DFT results

According to PBEsol, NiFe3B4 (Imm2) (-1.2% biaxial strain in the (010) plane) has a lattice constant a of 2.877 Å, a b of 2.949 Å, a unit cell dimension c of 14.49 Å, a density of 7.281 g/cc, an average nearest-neighbor distance ⟨dNN⟩ of 1.934 Å and a smallest first-neighbour distance of nickel of 2.067 Å.